Simulation summary

According to r²SCAN+rVV10, At3Sr (No. 11) has a bare conduction-electron plasma energy E_p of 3.76 eV, a lowest bare plasma energy over all polarisations of 0.09 eV, a position of the lowest plasmon resonance of 3.03 eV, an interband transition threshold of 4.39 eV, an energy width of the transparent range above the plasmon of 1.36 eV and a fraction of incident sunlight absorbed by an opaque specimen of 62 %.
According to r²SCAN+rVV10, Ba3Pt2Sb4 (No. 12) has a bare conduction-electron plasma energy E_p of 2.33 eV, a lowest bare plasma energy over all polarisations of 1.67 eV, a position of the lowest plasmon resonance of 11.49 eV, a fraction of incident sunlight absorbed by an opaque specimen of 54 %, a visible light transmission (VLT) through a 10 nm film of 36 % and a spectral width of the hyperbolic regime of 0.00 eV.
According to DFT-r2SCAN, ScIr5Al4 (P4/mmm) has a bare conduction-electron plasma energy E_p of 5.09 eV, a lowest bare plasma energy over all polarisations of 4.48 eV, a fraction of incident sunlight absorbed by an opaque specimen of 45 %, a visible light transmission (VLT) through a 10 nm film of 35 % and an average interband contribution to Im(ε) in the 800–2500 nm range of 27.
At the DFT-r2SCAN level, PdRhTi4 (No. 65) shows a bare conduction-electron plasma energy E_p of 3.99 eV, a lowest bare plasma energy over all polarisations of 3.48 eV, a position of the lowest plasmon resonance of 9.84 eV, a localized surface plasmon resonance quality factor −ε_1/ε_2 at 633 nm of 0.04, a fraction of incident sunlight absorbed by an opaque specimen of 39 % and a visible light transmission (VLT) through a 10 nm film of 16 %.
According to DFT-r2SCAN, NbNi6Zn (No. 123) has a bare conduction-electron plasma energy E_p of 2.71 eV, a lowest bare plasma energy over all polarisations of 2.25 eV, a position of the lowest plasmon resonance of 13.26 eV, a localized surface plasmon resonance quality factor −ε_1/ε_2 at 633 nm of 0.34, a fraction of incident sunlight absorbed by an opaque specimen of 35 % and a visible light transmission (VLT) through a 10 nm film of 14 %.
According to DFT-r2SCAN, Ge4IrLa2Ni3 (No. 99) has a bare conduction-electron plasma energy E_p of 4.03 eV, a lowest bare plasma energy over all polarisations of 2.57 eV, a position of the lowest plasmon resonance of 15.41 eV, a localized surface plasmon resonance quality factor −ε_1/ε_2 at 633 nm of 0.23, a fraction of incident sunlight absorbed by an opaque specimen of 42 % and a visible light transmission (VLT) through a 10 nm film of 36 %.
At the r²SCAN+rVV10 level, La5SiTe4 (No. 87) shows a bare conduction-electron plasma energy E_p of 3.85 eV, a lowest bare plasma energy over all polarisations of 3.71 eV, a position of the lowest plasmon resonance of 1.27 eV, an energy width of the transparent range above the plasmon of 0.00 eV, a fraction of incident sunlight absorbed by an opaque specimen of 62 % and a visible light transmission (VLT) through a 10 nm film of 58 %.
At the DFT-r2SCAN level, Sr3Pd2Au2Sn4 (Immm) shows a bare conduction-electron plasma energy E_p of 3.71 eV, a lowest bare plasma energy over all polarisations of 2.35 eV, a position of the lowest plasmon resonance of 11.54 eV, a localized surface plasmon resonance quality factor −ε_1/ε_2 at 633 nm of 0.60, a fraction of incident sunlight absorbed by an opaque specimen of 44 % and a visible light transmission (VLT) through a 10 nm film of 47 %.